Task: estimate the DFT-HSE06 result for a Si dangling bond (backed by two Si and one O) near the interface of Hf0.5Zr0.5O2/SiO2 on Si(001) (0.5 Å into the Si from interface 4, the lower (001) face of Si against SiO2, total charge 0, reaction: Si• + H2 → Si-H + H) (remark: one path at one site in one model; this method missed its lab check).
Answer: reaction energy from separated reactants to separated products 0.89 eV

Task: estimate the RPBE result for an N DB with two Si back bonds near the Si3N4/GaN interfaces on the polar faces (1.8 Å into the amorphous Si3N4 from interface 2, the N face, (000-1), of GaN against Si3N4, total charge 0, reaction: N• + H2 → N-H + H) (remark: one path at one site in one model; not checked against measurements).
Answer: reaction energy from separated reactants to separated products 0.16 eV

Q: What does RPBE give for a Si dangling bond (backed by two Si and one Ge, a centre of the Pb family) near the interface of SiO2 on Si0.5Ge0.5(001) pseudomorphic to Si (0.9 Å into the Si0.5Ge0.5 from interface 1, total charge 0, reaction: Si• + H2 → Si-H + H) (remark: one path at one site in one model; the same calculation in HSE06 missed its lab check)?
A: The reaction energy from separated reactants to separated products is 1.35 eV.

Task: estimate the DFT-HSE06 result for a N3≡Ga• dangling bond near the HfO2/GaN(0001) interface (0.7 Å into the GaN from interface 1, the Ga face, (0001), of GaN against HfO2, total charge 0, reaction: Ga• + H2 → Ga-H + H) (remark: one path at one site in one model; not checked against measurements).
Answer: reaction energy from separated reactants to separated products 1.05 eV